First-principles data

interstitial H near the interface of amorphous Al2O3 on SnO(001), 5.3 Å into SnO from interface 2, bonded to 1 O in charge state +1 and to 2 Sn in charge state -1 / TASK (remark: one site in one model; the same calculation in HSE06 missed its lab check) / (+1/-1) charge transition level above the VBM of SnO: 0.37 eV